Calculated properties

Cadmium diffusion by exchange with a vacancy in tungsten disilicide (I4/mmm) (occupying the Si lattice site, associated with a missing Si atom) was studied in RPBE on r²SCAN geometries (remark: not checked against measurements; may not be converged with the cell's size), where its solute–vacancy binding enthalpy at 0 K (positive when the pair is bound) equals 0.01 eV.
Within rev-vdW-DF2, SiH2Cl on NiSi(111) (Ni/Si termination) precovered by 1,4-diisopropyl-1,4-diazabutadiene at 0.6 per nm² (1.54 nm² cell, iPr-dad: 1,4-diisopropyl-1,4-diazabutadiene) (remark: this method missed its lab check on clean surfaces) is found to have an energy of formation from SiH4(g), HCl(g) and H2(g) of -1.84 eV.
Within ωB97M-V//r²SCAN+rVV10, the reaction O-H* + SnBr4 → O-SnBr3* + HBr (first ligand exchange) on hydroxylated (110) face of rutile SnO2 with 4.7 terminal OH and 4.7 bridging OH per nm² (A = 1.29 nm² per surface cell) (remark: not checked against measurements; sensitive to the slab's thickness) is found to have a reactant adsorption energy (negative if bound) of -0.66 eV, a reaction energy from separated reactants to separated products of 0.10 eV, a product-complex energy relative to the separated reactants (products adsorbed, not yet desorbed) of -0.18 eV and an energy needed to release the adsorbed product into the gas phase of 0.28 eV.
the rupture of the Si–N linkage upon OH⁻ attack on Si(OH)3–NHSiH3 (a molecular model of silicon nitride) in aqueous media (6 added explicit waters, c(etchant) = 1 mol/L, associative path instead of the lowest path located) was studied in ωB97M-V/SMD//B3LYP-D4 (remark: this method missed its lab check; ωB97M-V's Si-N barriers are far below those from measured etch rates), where its largest free energy barrier at 25 °C measured from the reactants or any preceding minimum equals 63.6 kJ/mol.
HI adsorbed on Ir(111) precovered with 1.9 (EtCp) per nm² (1.61 nm² cell) was studied in RPBE//rev-vdW-DF2 (remark: the same calculation in rev-vdW-DF2 missed its lab check on clean surfaces; an adsorbed state may be short-lived; the clean surface was searched harder than the layer; the clean surface's cell may differ in width; it binds differently on the clean surface), where its ΔE_ads relative to the clean surface (positive = weaker adsorption) equals 0.00 eV.
Manganese replacing zirconium in m-zirconia (charge -1, spin 2, about C1 symmetry, nucleus: O with 3 Zr at 2.07 to 2.13 Å, 2.78 Å from the atom with the most spin) was studied in HSE06, where its oxygen-17 hyperfine interaction tensor eigenvalue closest to zero equals -0.89 MHz, its intermediate-magnitude principal value of the ¹⁷O hyperfine tensor equals -0.93 MHz, its principal component of A(¹⁷O) with the largest absolute value equals -3.58 MHz and its core contribution to the ¹⁷O Fermi contact term equals 0.35 MHz.
Within LC-ωPBE-D3(BJ)/SMD//B3LYP-D4, the aqueous cleavage of the Ga-N bond of [Ga(OH)3-NH2]⁻ (a cluster model of GaN in an alkali) by F⁻ (3 additional explicit water molecules, 1 M etchant, pathway in which the metal first binds the incoming group) (remark: this method missed its lab check; continuum solvation is poor at so high a charge; includes the metal's uptake of water; the metal may hold too few waters) is found to have a first transition-state free energy referenced to the reactants at infinite separation (gallium–fluorine bond formation, 25 °C) of 54.1 kJ/mol.
R3m γ-InSe with 3.12% Cd_In (Cd concentration 5.3×10²⁰ cm⁻³) (bulk van der Waals crystal, ordered neutral dopants on the site next to 3 Se and 1 In in the layer's lower half along z, lattice fixed at undoped-host r2SCAN+rVV10 values, 3m site, without spin-orbit coupling) was studied in LAK on r²SCAN+rVV10 geometries (remark: the same calculation in HSE06 missed its lab check; another form is close in energy, and other methods may prefer it), where its Burstein–Moss shift of the undoped host at the same hole concentration in the rigid-band approximation equals 0.598 eV, its Drude effective mass for an equal density of holes in the rigid bands of the undoped host equals 0.560 mₑ and its unscreened plasma energy of the undoped host in the rigid-band approximation at the same hole concentration equals 1.14 eV.
The etch step NF3(g) → F (on 1 C) + NF2 (near the surface, with no covalent bond to it) (NF3 breaking its N-F bond) on unterminated diamond(100) (2×1) with symmetric surface dimers (simulation cell of 1.01 nm²) was studied in r²SCAN+rVV10 (remark: its k-points omit Γ, so the gap may be too wide; r2SCAN+rVV10's magnetism here may be an artefact), where its position of the slab's highest filled level prior to reaction, with the vacuum level set to zero equals -5.95 eV and its slab LUMO energy vs. vacuum before the reaction step equals -4.12 eV.
Within optB88-vdW//rev-vdW-DF2, the reaction Al(EtCp)* → Al* + (EtCp)* on Al-terminated NiAl(100) (remark: this method puts whole depositions too far uphill; an adsorbate's ring lies on the surface, and has nearly left its metal) is found to have a reaction energy E_rxn, non-interacting separate adsorbates of -1.06 eV.
As on Si's site next to S on C's site in 4H-SiC (P63mc) (4H polytype, charge +1, on the Si site with 4 C at 1.89 to 1.90 Å and the C site with 4 Si at 1.88 to 1.90 Å, atom: C with 3 Si at 1.86 to 1.92 Å and 1 As at 1.92 Å, 1.9 Å from the defect) was studied in PBEsol ΔSCF on r²SCAN geometries (remark: such values missed their lab check), where its C 1s BE shift referenced to the same crystallographic site in the pristine host equals 0.59 eV and its C 1s core-level shift with respect to the site-averaged pristine bulk value equals 0.62 eV.
Within r²SCAN+rVV10, the band of the Al-O stretch of OH bonded to Al and Hf (one mode per cell) at the reacting site after the step O-H* + HfCl4 → O-HfCl3* + HCl on AlN(10-10), with one OH on each top Al and one H on each top N (0.9 nm² cell) (remark: not checked against measurements; the product may have lower forms) is found to have an out-of-plane IR intensity per cell of 41 km/mol.
Within HSE06 on r²SCAN geometries, an In atom (neighbours O at 2.07, 2.09 and 2.12 Å; nearest metal Ga at 3.09 Å; 2.63 Å from the defect) with the most spin in its sphere at an O vacancy holding one H (charge 0; as H on metal; the missing O was bonded to 1 In and 2 Ga; nearest metals Ga at 1.8 Å, Ga at 2.0 Å, In at 2.5 Å, In at 2.6 Å and Ga at 3.5 Å) in amorphous phase of In-Ga-Zn-O with 2:3:1 cation stoichiometry (remark: a learned potential made the glass; it may ionize in a larger cell; this form is never the stable one in HSE06) is found to have an atomic s spin population ρs in the PAW sphere of 0.200 electrons, a p-orbital spin population in the atom's PAW sphere of 0.056 electrons and a d-orbital spin population in the atom's PAW sphere of 0.005 electrons.
Within rev-vdW-DF2, formation of cyclo[CCCHCHCHCH]* and H* from cyclo[CCHCHCHCHCH]* on the Rh(100) facet is found to have a C-H separation at the saddle point for the dissociating bond of 1.58 Å, a rigid-slab imaginary frequency at the first-order saddle point, given as a positive number of 758 cm^-1, a net charge on the adsorbate at the saddle point (Bader partitioning) of -0.32 e and a ZPE difference between transition state and initial state of -0.12 eV.
Within HSE06, phosphorus replacing aluminum in Ga7AlAs8 (F-43m) (chemically ordered alloy) is found to have a luminescence band width at 300 K for capture of an electron by the defect with charge +2 of 0.25 eV.
Within r²SCAN+rVV10, rock salt ZnO with Li on 25% of the cation sites and Al on 25% of the cation sites (stress-free, one quasi-random Zn24Li12Al12O48 cell) (remark: this method missed its lab check) is found to have a ΔE relative to wurtzite of -26.0 meV per formula unit.